When CaMg3H4As4 in P2 is calculated with DFT (r2SCAN) (remark: doubtful: it relaxed to a cell whose proportions differ from the given one's by over 8%), the volume per atom is 19.5 Å3/atom.